Simulation summary

With GGA-PBEsol, we obtain for tetragonal LiCuGa₂S₄ [I-42m] a highest zone-centre vibration of the computed cell of 423.9 cm⁻¹.
With PET-MAD-S 1.6 (machine-learned potential), we obtain for LaLuSe2F2 [Amm2] a highest zone-centre vibration of the computed cell of 432.5 cm⁻¹ and an energy of mixing from LuSeF and LaSeF in the Cmcm structure of 35.56 meV/atom.
Calculations on trigonal CsKLiInCl₆ [P3m1] with GGA-PBEsol (remark: doubtful: two programs disagree under PBEsol) yield a highest zone-centre vibration of the computed cell of 339.3 cm⁻¹.
With r2SCAN+D3(BJ), we obtain for orthorhombic AlGa₃P₄ [Amm2] a highest zone-centre vibration of the computed cell of 466.9 cm⁻¹ and an energy of mixing from AlP and GaP in the P42/mnm structure of 3.377 meV/atom.